formula, symmetry, functional, computed lowest direct band-gap energy E_dir [eV]
O2SnZn, P4mm, PBE0@PBE, 3.075